Simulation summary

Ga3 In3 P1 Sb5 (Pmm2, orthorhombic), -2.4% isotropic strain within the (001) plane by r²SCAN => largest Sb–ligand distance in the first coordination shell 3.858 Å, ε_zz (z normal to the (001) plane) 6.449 %
Ga2 Hf3 Ni4 Sb2 Zr1 (C2, monoclinic), under uniaxial strain of +2.4% in the [001] direction by HSE => largest Sb–ligand distance in the first coordination shell 2.591 Å, mean transverse strain ε_trans -0.549 %
Ba1 H1 Sb1 (P1, triclinic), +3% isotropic strain within the (010) plane by GGA-PBEsol => largest Sb–ligand distance in the first coordination shell 2.952 Å, ε_zz (z normal to the (010) plane) -2.464 %
Cr4 P7 Sb1 (P1, triclinic) by r²SCAN => largest Sb–ligand distance in the first coordination shell 2.684 Å
Cl6 N1 S2 Sb1 (Immm, orthorhombic), under an applied pressure of 4 GPa by HSE06+D3 => largest Sb–ligand distance in the first coordination shell 2.366 Å, volume strain ε_V -19.09 %
indium(III) antimonide (Cmcm, orthorhombic), under an applied pressure of 2 GPa by r²SCAN => largest Sb–ligand distance in the first coordination shell 3.771 Å, volume strain ε_V -5.789 %
La5 P4 Sb1 (C2/m, monoclinic), -0.5% isotropic strain within the (001) plane by GGA-PBEsol => largest Sb–ligand distance in the first coordination shell 3.154 Å, ε_zz (z normal to the (001) plane) 0.363 %
Bi1 Cu6 Sb1 Se8 (Amm2, orthorhombic), +3.6% isotropic strain within the (001) plane by r²SCAN => largest Sb–ligand distance in the first coordination shell 2.715 Å, ε_zz (z normal to the (001) plane) -5.345 %